| formula | system | functional | remark | ⁷¹Ga quadrupole coupling constant (C_Q) [MHz] |
|---|---|---|---|---|
| InGaZnO4 in the amorphous phase | Ga atom (bonded to 4 O at 1.85 to 1.89 Å), pristine, quenched model 7 | LAK on r2SCAN geometries | such values missed their lab check; a learned potential made the glass; the sign means little, as η is near 1 | -9.7 |